Simulation summary

Task: estimate the EAM (force field) result for L10 PdAu.
Answer: alloy formation energy referenced to the Fm-3m phases of palladium and gold -38.91 meV atom⁻¹